Computed values

HgCs4P2 [R-3m, No. 166], (11-20) facet, t_film = 6.1 Å by r²SCAN => surface energy 0.18 J/m2